DFT results

PBEsol run on LaNi2B2C (I4/mmm), neutral V_C defect, 30-atom cell, from the pure elements finished: formation energy = 0.97 eV
PBEsol run on rutile MoO2 (001) surface (P4_2/mnm), 7.9 Å film finished: mean distance to the nearest neighbour = 1.900 Å, distance between the film's outermost nuclei = 5.992 Å, shortest distance between two atoms = 1.874 Å
HSE06 run on 4H-SiC (P6_3mc), N_C defect (site 2 of 2), 1 in 16 finished: theoretical widest gap near the Fermi level = 2.186 eV, theoretical gap between filled and empty levels = 0.000 eV; vs measured: undoped SiC (4H, P63mc): band gap 3.26 eV (below 5 K)
LDA run on WMo3Se5Te3 (P3m1), neutral H interstitial, 36-atom cell (remark: doubtful) finished: net spin moment of the cell = 0.184 μB, largest spin moment on one atom = 0.040 μB
r2SCAN+rVV10 run on 2H-WSe2, substitutional vanadium on the tungsten site, 1 in 8 (remark: doubtful: the moment doesn't fit the electron count, so bands are partly filled on this k-mesh) finished: theoretical widest gap near the Fermi level = 0.599 eV, theoretical gap between filled and empty levels = 0.000 eV; vs measured: WSe2 (P63/mmc): band gap 1.2 eV (n-type)
PBEsol run on CoNi3Al4 (Im-3m) finished: density = 6.118 g/cm³, mean distance to the nearest neighbour = 2.472 Å, lattice constant a = 5.710 Å, mean distance from Co to its 8 nearest neighbours = 2.472 Å, mean distance from Ni to its 8 nearest neighbours = 2.472 Å
PBE run on MgCd3I8, sheet finished: mean distance to the nearest neighbour = 2.991 Å, height between the outermost atoms = 3.448 Å, lattice constant a = 8.605 Å, mean distance from Cd to its 6 nearest neighbours = 3.032 Å, mean distance from Mg to its 6 nearest neighbours = 2.968 Å
r2SCAN run on C49 HfSi2 (100) surface (Cmcm), 3.7 Å film finished: density of states within about 0.2 eV of the Fermi level = 0.619 states/eV per atom
PBEsol run on bcc In (111) surface, 8.8 Å film (remark: doubtful) finished: density of states at the Fermi level = 0.305 states/eV per atom
r2SCAN run on alpha-MoB2 (P6/mmm) finished: density of states within about 0.2 eV of the Fermi level = 0.478 states/eV per atom, mean Fermi velocity = 6.688 10⁵ m/s
PBE run on AuCoAs2 (P-3m1), neutral Au_Co defect, 36-atom cell finished: mean outward shift of the defect site's first shell of neighbours = 0.165 Å, largest shift of a host atom = 0.199 Å
PBEsol run on rhombohedral Sb (0001) surface (R-3m), 11.1 Å film finished: mean distance to the nearest neighbour = 2.923 Å, distance between the film's outermost nuclei = 8.917 Å, shortest distance between two atoms = 2.918 Å
PET-OMat-S (machine-learned potential) run on SnPbGe2Si20 (P1) finished: formation energy = 0.09 eV per atom
PBEsol run on WMoN2 (Pmc21) finished: bulk modulus = 380 GPa
PET-OMat-S (machine-learned potential) run on TiAuCu2 (110) surface (P4/mmm), 6.7 Å film finished: surface energy = 1.35 J/m²
PBE+D3(BJ) run on HfS2 (P63/mmc), sheet, 4 layers finished: theoretical smallest direct gap = 1.004 eV
PBEsol run on Ga3B3As2N4 (Cm) finished: electron effective mass = 0.45 electron masses
PET-OMat-S (machine-learned potential) run on ilmenite-type LiAsO3, neutral V_As defect, 40-atom cell, from the pure elements finished: formation energy = 10.88 eV
HSE06@PBE run on laurionite-type HPbOBr (100) surface, 3.6 Å film finished: electron affinity = 3.04 eV
EAM (force field) run on AgCu (110) surface (P4/nmm), 7.9 Å film finished: surface energy = 1.20 J/m²
LDA+SOC run on MoSSe (P-3m1), sheet, 4 layers finished: electron affinity = 4.94 eV
PBE+D3(BJ) run on HfNbSnS6 (P3m1), P_S defect (site 5 of 6), 1 in 24 finished: lattice constant a = 3.543 Å, lattice constant c = 17.18 Å, mean distance from the doped site to its 3 nearest neighbours = 2.483 Å, change in volume per atom = -0.328 %
LDA run on Si5C2Ge3 (100) surface (I-4m2), 7.1 Å film finished: work function = 4.79 eV
HSEsol run on SrPbRu2O6 (I-42m) finished: magnetic moment = 0.40 μB per atom
PBE run on ZrRuN2 (R-3m) finished: volume = 10.7 Å³ per atom
PBEsol run on RhCuAl4 (I422) finished: lattice constant a = 5.980 Å, lattice constant c = 4.998 Å
PBEsol run on Mn3Sn (P6_3/mmc) finished: volume = 13.2 Å³ per atom
PBEsol run on TiGeSi (Fdd2), neutral V_Ge defect, 36-atom cell finished: density of states within about 0.4 eV of the Fermi level = 0.463 states/eV per atom
WC run on B19 MoPt (100) surface, 11.2 Å film finished: density of states within about 0.2 eV of the Fermi level = 0.966 states/eV per atom
LDA run on HfZrN2 (P-6m2), neutral V_N defect, 36-atom cell finished: density of states within about 0.4 eV of the Fermi level = 0.273 states/eV per atom
r2SCAN run on Lu2Co5RuB4 (Cmmm) finished: volume = 10.9 Å³ per atom
PBE run on CoNiGe2 (Pmn21), (010) surface, 15.8 Å film finished: density of states within about 0.2 eV of the Fermi level = 0.661 states/eV per atom